Computed values

monoclinic LiYO2 [P21/c] was studied in HSE06, where its enthalpy of formation equals -3.0 eV per atom.

Al₃Tb₂Ge₄ [Cmce] was studied in r2SCAN, where its enthalpy of formation equals -0.5 eV per atom.

Within r2SCAN, Pt₃Nb₂ [Immm] is found to have an enthalpy of formation of -0.7 eV per atom.

Within r2SCAN+U, pyroxmangite (manganese(II) metasilicate) is found to have an enthalpy of formation of -2.7 eV per atom. Measurements on MnSiO3 (amorphous) find a formation enthalpy of -307.2 kcal/mol (298 K, glassy).

Within r2SCAN+rVV10, LuSb₃O₉ [Cc] is found to have an enthalpy of formation of -1.8 eV per atom.

Within r2SCAN+rVV10, α-sulphur (treated as non-magnetic) is found to have an enthalpy of formation of 0.0 eV per atom. When S (monoclinic, P21/c) is measured, the formation enthalpy is 0.3 kJ/mol (relative to orthorhombic S).

Within PBE0, Fe₄O₅ [Cmcm] is found to have an enthalpy of formation of -1.6 eV per atom.